First-principles data

compound, symmetry, case, method, result
Sc5SeS5, P-1, -, PET-OMat-S (machine-learned potential), atomic volume 19.7 Å³/atom
LiNbO2, P63/mmc, "Au substituting for Nb, 1 in 8", LDA, total magnetization of the cell 2 μB; largest atomic spin magnetic moment 0.192 μB
TaNi6Ga, P4/mmm, "V_Ta[0], 32-atom cell", PBEsol, D(E) averaged from about 0.4 eV below to about 0.4 eV above EF 0.973 states/eV per atom; spin polarisation in the vicinity of the Fermi level -6.93 %; total magnetization of the cell 1.19 μB; largest atomic spin magnetic moment 0.074 μB
Au2Ga5, C2/c, "(001)-oriented surface, 7.4 Å film", r²SCAN, surface energy 0.51 J/m²